TaNbW12 (Cmmm) / DFT (r2SCAN) / mean Ta–neighbor distance (8 nearest neighbors): 2.791 Å